Task: estimate the DD-PBE0 on HSE06 geometries result for the hydrogen interstitial neighboring a gallium monovacancy (H_i–V_Ga) in GaAs (gallium arsenide) (charge -1, spin 1/2, about Cs symmetry, nucleus: As with 4 Ga at 2.45 to 2.47 Å, 4.14 Å from the atom with the most spin, mean of 2 alike) (remark: probably depends on the cell's size; rough, as it's sensitive to the k-mesh).
Answer: eQV_zz/h at the ⁷⁵As nucleus -5.20 MHz